Computed values

## Cu2ZrSSeTe (C2/m, no. 12), (001) slab, 14.0 Å thick
HSE results
average nearest-neighbor distance: 2.443 Å
slab thickness between the outermost nuclei: 12.88 Å
closest atom–atom distance: 2.361 Å

## calcium silver copper silicide CaAgCuSi2, (100) thin film, about 8 Å thick, with cadmium in place of the outermost silver
GGA-PBEsol results
average nearest-neighbor distance: 2.522 Å
geometric thickness (center to center of the outermost atoms): 6.832 Å
distance from a substituent to the closest unsubstituted atom of the slab: 2.571 Å

## nickel sulfide NiS2 (P21/c, no. 14), ultrathin sheet, 1L
r²SCAN+rVV10 results
average nearest-neighbor distance: 2.130 Å
geometric thickness (center to center of the outermost atoms): 1.168 Å
a: 5.154 Å
cell parameter along the b axis: 5.284 Å

## hafnium silver antimonide Hf6AgSb2 (P-62m, no. 189), (10-10) slab, 13.3 Å thick
r²SCAN results
average nearest-neighbor distance: 2.855 Å
slab thickness between the outermost nuclei: 11.55 Å
closest atom–atom distance: 2.703 Å

## BaPt2GeBi (P21/m), (010) surface, 7.0 Å film
r²SCAN results
average nearest-neighbor distance: 2.696 Å
slab thickness between the outermost nuclei: 5.237 Å
closest atom–atom distance: 2.415 Å

## Y5Ir2 (C2/c), (001) surface, 7.1 Å film
r²SCAN results
average nearest-neighbor distance: 2.717 Å
slab thickness between the outermost nuclei: 5.749 Å
closest atom–atom distance: 2.663 Å

## calcium hafnium oxide Ca2HfO4 (Pbam, no. 55), (100) slab, 8.5 Å thick
HSE results
average nearest-neighbor distance: 2.121 Å
slab thickness between the outermost nuclei: 8.024 Å
closest atom–atom distance: 1.958 Å

## V-Au compound VAu8 (I4/mmm, no. 139), (110) slab, 6.2 Å thick
r²SCAN results
remark: not the ground state
average nearest-neighbor distance: 2.834 Å
slab thickness between the outermost nuclei: 4.061 Å
closest atom–atom distance: 2.832 Å

## Fe-Pt-Pd-Ni compound Fe2Pt2PdNi2 (C2/m, no. 12), (001) slab, 11.7 Å thick
r²SCAN results
average nearest-neighbor distance: 2.538 Å
slab thickness between the outermost nuclei: 10.58 Å
closest atom–atom distance: 2.491 Å

## NbPtS2Se2 (Pm, no. 6), ultrathin sheet, 2L
r²SCAN+D3(BJ) results
average nearest-neighbor distance: 2.456 Å
geometric thickness (center to center of the outermost atoms): 9.334 Å
average layer spacing d_avg: 5.972 Å

## KTiPSe5 (C2/m, no. 12), (001) slab, 13.1 Å thick
HSE results
average nearest-neighbor distance: 2.397 Å
slab thickness between the outermost nuclei: 11.28 Å
closest atom–atom distance: 2.136 Å

## barium iridium nickel silicide BaIrNiSi2 (I-4m2, no. 119), (100) slab, 4.0 Å thick
r²SCAN results
average nearest-neighbor distance: 2.461 Å
slab thickness between the outermost nuclei: 3.687 Å
closest atom–atom distance: 2.186 Å

## titanium niobium germanide Ti2NbGe6, (001) thin film, approximately 14 Å in thickness, {0001}-oriented in the parent hexagonal frame, hafnium in place of the outermost titanium
GGA-PBEsol results
average nearest-neighbor distance: 2.674 Å
geometric thickness (center to center of the outermost atoms): 11.44 Å
distance from a substituent to the closest unsubstituted atom of the slab: 2.710 Å

## Ta-W-Mo compound Ta3W4Mo (P4/mmm, no. 123), (110) slab, 9.0 Å thick
r²SCAN results
average nearest-neighbor distance: 2.710 Å
slab thickness between the outermost nuclei: 6.758 Å
closest atom–atom distance: 2.655 Å

## PdAg3 (P63/mmc), (10-10) surface, 9.8 Å film
r²SCAN results
average nearest-neighbor distance: 2.812 Å
slab thickness between the outermost nuclei: 8.064 Å
closest atom–atom distance: 2.795 Å

## Nb4VIr5 (P4/mmm), (110) surface, 4.0 Å film
r²SCAN results
average nearest-neighbor distance: 2.618 Å
slab thickness between the outermost nuclei: 2.201 Å
closest atom–atom distance: 2.493 Å

## Zr2B (R3m), (11-20) surface, 7.9 Å film
r²SCAN results
average nearest-neighbor distance: 2.388 Å
slab thickness between the outermost nuclei: 6.549 Å
closest atom–atom distance: 1.794 Å

## beryllium cadmium telluride BeCd3Te4 (I-42m, no. 121), (100) slab, 15.7 Å thick
HSE results
average nearest-neighbor distance: 2.573 Å
slab thickness between the outermost nuclei: 16.23 Å
closest atom–atom distance: 2.376 Å

## Mg6Ga2N (Fm-3m), (111) surface, 5.0 Å film
r²SCAN results
average nearest-neighbor distance: 2.324 Å
slab thickness between the outermost nuclei: 2.658 Å
closest atom–atom distance: 2.121 Å

## Ag-Cu-Zn compound Ag4CuZn5 (P4/mmm, no. 123), (110) slab, 8.4 Å thick
r²SCAN results
average nearest-neighbor distance: 2.638 Å
slab thickness between the outermost nuclei: 6.590 Å
closest atom–atom distance: 2.482 Å

## Sc3MnAl3Si2 (P-62m), (10-10) surface, 22.8 Å film
r²SCAN results
remark: not the ground state
average nearest-neighbor distance: 2.625 Å
slab thickness between the outermost nuclei: 21.68 Å
closest atom–atom distance: 2.540 Å

## Mn-Fe compound MnFe2 (Fmmm, no. 69), (001) slab, 11.9 Å thick
GGA-PBEsol results
average nearest-neighbor distance: 2.383 Å
slab thickness between the outermost nuclei: 9.818 Å
closest atom–atom distance: 2.377 Å

## Sn2HgS3 (I4/mmm), (001) surface, 17.7 Å film
r²SCAN results
average nearest-neighbor distance: 2.697 Å
slab thickness between the outermost nuclei: 14.02 Å
closest atom–atom distance: 2.600 Å

## ScCoCuIn (F-43m), (110) surface, 4.4 Å film
GGA-PBEsol results
average nearest-neighbor distance: 2.423 Å
slab thickness between the outermost nuclei: 2.503 Å
closest atom–atom distance: 2.272 Å